{"compound": "amorphous form of InGaZnO4", "system": "O atom (neighbours Zn at 2.06 Å (which has 4 O), In at 2.11 Å (5 O), In at 2.15 Å (5 O), In at 2.24 Å (6 O); 2.32 Å from the defect) at an O vacancy (charge +2; the missing O was bonded to 2 In, 1 Ga and 1 Zn; nearest metals In at 2.3 Å, In at 2.3 Å, Zn at 2.5 Å, Ga at 2.9 Å and Ga at 3.2 Å)", "method": "r2SCAN", "remark": "not checked against measurements; a learned potential made the glass; without the cell's charged background, about 0.2 eV higher per unit of positive charge; with the core hole its sign may differ", "O 1s XPS binding energy shift (initial-state approximation) referenced to the mean of all O sites in the defect-free film [eV]": 1.08, "initial-state contribution to the O 1s binding energy shift, referenced to the same atom with no defect present [eV]": 0.81}
{"compound": "formation of [Mg(NH2OH)(H2O)5]²⁺ from [Mg(H2O)6]²⁺ and NH2OH in aqueous solution with release of H2O", "system": "ligand, in any protonation state: hydroxylamine", "method": "ωB97M-V/SMD//B3LYP-D4 with 12 explicit outer waters", "remark": "this method missed its lab check; the method's mean absolute error on like measurements is 1.8 log units", "log₁₀ K_bind (25 °C)": 0.1, "standard-state reaction Gibbs free energy (25 °C) [kJ/mol]": -0.4}
{"compound": "Si2N2O (disilicon dinitride oxide)", "space_group": "Cmc21", "system": "V_O defect, charge +2, atom: Si with 3 N at 1.65 Å, 2.2 Å from the defect", "method": "HSE06 ΔSCF on r²SCAN geometries", "remark": "such values missed their lab check; the frozen core may make Si's shifts 10 to 20% too large", "Si 2p binding energy shift with respect to the pristine bulk [eV]": 1.82}
{"compound": "In-Ga-Zn oxide (amorphous, 10:1:1 metal atomic ratio)", "system": "Zn atom (bonded to 4 O at 1.89 to 2.06 Å), non-defective cell, melt-quench realization 3", "method": "LAK on r²SCAN geometries", "remark": "such values missed their lab check; a learned potential made the glass", "⁶⁷Zn quadrupolar coupling constant C_Q [MHz]": 22.4}
{"compound": "OH-terminated amorphous Al2O3 (7.2 OH nm⁻²)", "system": "Mo(CO)6 adsorbed on a full inhibitor layer of butylamine (bound by BuNH2 + OH* → C4H10N* + H2O; 3.6 per nm²), less one molecule per cell,, 1.11 nm² periodic slab model", "method": "HSE06-D3(BJ)//r²SCAN+rVV10", "remark": "not checked against measurements; one patch of a glass that a learned potential made; the slab has a lower form", "energy change on adsorption of the intact molecule (negative if bound) [eV]": -0.70}
{"compound": "gas-phase reaction SiMe3(OtBu) → SiMe3 + OtBu", "method": "a collision-limit estimate on ωB97M(2)//PBE0-D3(BJ)", "remark": "not checked against measurements", "maximum possible log10 k∞ at 200 °C, k∞ in s⁻¹": -35.1, "maximum possible log10 k∞ at 300 °C, k∞ in s⁻¹": -25.6, "maximum possible log10 k∞ at 400 °C, k∞ in s⁻¹": -18.8}
{"compound": "gaseous SiMeBr3", "system": "name: tribromo(methyl)silane", "method": "ωB97M-V without VV10//ωB97X-D3(BJ)", "remark": "not checked against measurements", "isotropic static electronic polarizability [Å3]": 15.0}
{"compound": "a free-standing (010) film of 6 cation layers cut from polar orthorhombic (Pca21) Hf0.5Zr0.5O2", "system": "polar axis c, Hf and Zr in alternate planes, with 1 HCl taken up on each face per 27 Å² cell", "method": "LDA on r²SCAN+rVV10 geometries", "remark": "not checked against measurements", "surface formation energy (mean of both faces, relative to the crystal and free HCl at 0 K) [J/m²]": 0.61, "excess energy over the bulk monoclinic (P21/c) polymorph and free HCl molecules at 0 K [meV per cation]": 212.1, "total energy of the corresponding bulk phase relative to the bulk m-phase (P21/c) [meV per cation]": 43.3, "total-energy change on adsorption per HCl added to the pristine slab (negative if stabilizing) [eV]": -2.343}
{"compound": "dissociation of an isolated MoO2S molecule into MoO2 and S⁻ upon capture of a free electron", "method": "ωB97M-V//ωB97X-D3(BJ)", "remark": "not checked against measurements; unsure, as CCSD(T) disagrees", "0 K thermochemical threshold energy [eV]": 1.88}
{"compound": "4H-SiC", "space_group": "P63mc", "system": "interstitial Zn, 4H polytype, charge +2, no free-carrier scattering, averaged over directions", "method": "r²SCAN + T-matrix and Boltzmann transport", "remark": "this method missed its lab check on dopants that give free carriers; the defect's scattering is probably a little low", "number density of defects degrading the 300 K lattice thermal conductivity by 10% [cm⁻³]": 2.5e+18, "number density of defects degrading the 300 K lattice thermal conductivity by 50% [cm⁻³]": 5.3e+19}
{"compound": "the gas-phase dissociation WOCl4(C2H4) → WCl4(C2H4) + O", "method": "PBE0-D3(BJ)//ωB97X-D3(BJ)", "remark": "not checked against measurements; a ground state's spin is unsure", "bond strength (BDE, 0 K) [eV]": 5.55}
{"compound": "one Zn atom on a free-standing 1H-MoSe2 sheet missing one complete MoSe_6 trigonal prism", "system": "in its adsorbed configuration", "method": "r²SCAN+rVV10", "Bader charge of Zn [e]": 0.03, "Hirshfeld atomic spin moment, Zn [μ_B]": 0.02, "total spin magnetic moment [μ_B]": 2, "shortest Zn-Mo distance [angstrom]": 2.99}
{"compound": "otherwise H-passivated Si(001)-2×1 surface with rebonded SB steps", "system": "reaction Ga(CH3)3(g) → Ga(CH3)2* + CH3* (dissociative adsorption) at two neighbouring rebonded atoms at a step's foot (bare Si and bare Si), 4.73 nm² simulation cell", "method": "HSE06-D3(BJ)//r²SCAN+rVV10", "remark": "not checked against measurements", "reaction energy from separated reactants to product [eV]": -3.16}
{"compound": "dissociation of adsorbed CH2CHCHC into adsorbed CHCHCHC and adsorbed H on the Ru/Si-terminated (110) surface of CsCl-type RuSi", "method": "harmonic transition-state theory on r²SCAN+rVV10//rev-vdW-DF2", "remark": "the same calculation in rev-vdW-DF2 missed its lab check on barriers", "log10 of the forward rate constant in s⁻¹ at 200 °C": 5.2, "log10 of the forward rate constant in s⁻¹ at 300 °C": 6.7, "log10 of the forward rate constant in s⁻¹ at 400 °C": 7.7, "log10 of the reverse rate coefficient in s⁻¹ per surface site at 300 °C, for unit coverages of the reacting species": 8.5}
{"compound": "O2 adsorbed on Ru(0001) precovered with 2.9 tmm per nm²", "system": "1.02 nm² cell, tmm: trimethylenemethane", "method": "optB88-vdW//rev-vdW-DF2", "remark": "the same calculation in rev-vdW-DF2 missed its lab check on clean surfaces; an adsorbed state may be short-lived", "chemisorption or physisorption energy (negative if bound) [eV]": -2.26}
{"compound": "gaseous Fe(PF3)3", "system": "name: tris(trifluorophosphine)iron", "method": "B2GP-PLYP-D3(BJ)//ωB97X-D3(BJ)", "remark": "not checked against measurements; a ground state's spin is unsure; spin-contaminated", "vertical electron detachment energy of the anion [eV]": 2.34}
{"compound": "gaseous ZnH(NEt2)", "method": "PBE0-D3(BJ)", "electric dipole moment [D]": 0.70, "E_HOMO [eV]": -5.70, "calculated H-L gap [eV]": 5.45, "ZPE [kJ/mol]": 379.2, "standard molar entropy at 298 K [J/(mol K)]": 377, "harmonic frequency of the strongest IR band [cm^-1]": 2947}
{"compound": "gas-phase reaction Mo(NH2)6 → Mo(NH2)5 + NH2", "method": "CCSD(T)//PBE0-D3(BJ)", "remark": "not checked against measurements", "bond dissociation enthalpy at 298 K [kJ/mol]": 160.5}
{"compound": "the gas-phase dissociation SbO(OH)2⁺ (rearranged) → SbO(OH)⁺ + OH", "method": "ωB97M-V//ωB97X-D3(BJ)", "remark": "not checked against measurements", "ΔE_diss(0 K) [eV]": 2.44}
{"compound": "m-hafnia", "system": "Co_Hf defect, charge +2, spin 3/2, about C1 symmetry, nucleus: Hf with 7 O at 2.02 to 2.30 Å, 3.85 Å from the atom with the most spin", "method": "HSE06", "remark": "hardly checked against measurements for such a metal; a lower, rearranged state exists; the ground state is unsure; the isotropic part lacks core polarization", "isotropic component of the ¹⁷⁷Hf hyperfine tensor [MHz]": -9.18, "b(¹⁷⁷Hf) in A∥ = a + 2b [MHz]": -0.34}
{"compound": "formation of the H⁺/HOSO3⁻ ion pair in electron collisions with free H2SO4 molecules", "system": "parent molecule: sulfuric acid", "method": "CCSD(T)//ωB97X-D3(BJ)", "remark": "not checked against measurements", "0 K thermochemical threshold energy [eV]": 13.48}
{"compound": "loss of one H atom from adsorbed SiH3Br to the surface, forming SiH2Br* and H*, on Si-terminated NbSi2(10-12)", "method": "harmonic transition-state theory on optB88-vdW//rev-vdW-DF2", "remark": "the same calculation in rev-vdW-DF2 missed its lab check on barriers; it probably has a faster way to split", "log10 of the reverse rate coefficient in s⁻¹ per surface site at 300 °C, for unit coverages of the reacting species": 8.9, "log10 γ at 300 °C, γ = reaction probability per gas-surface collision": 0.0}
{"compound": "decomposition of surface-bound CF3 to surface-bound CF2 and fluorine adatom on W(110)", "method": "harmonic transition-state theory on rev-vdW-DF2", "remark": "this method missed its lab check on barriers; further bonds break past the saddle", "log10 of the forward rate constant in s⁻¹ at 200 °C": 12.4, "log10 of the forward rate constant in s⁻¹ at 300 °C": 12.5, "log10 of the forward rate constant in s⁻¹ at 400 °C": 12.5, "log10 of the reverse rate coefficient in s⁻¹ per surface site at 300 °C, for unit coverages of the reacting species": 2.7}
{"compound": "HN(CH3)2(ads) on RuAl(100) with Al termination", "method": "detailed balance with unit sticking on RPBE//rev-vdW-DF2", "remark": "the same calculation in rev-vdW-DF2 missed its lab check on binding energies", "base-10 logarithm of the desorption rate constant in s⁻¹ at 200 °C": 12.9, "base-10 logarithm of the desorption rate constant in s⁻¹ at 300 °C": 13.6, "base-10 logarithm of the desorption rate constant in s⁻¹ at 400 °C": 14.0}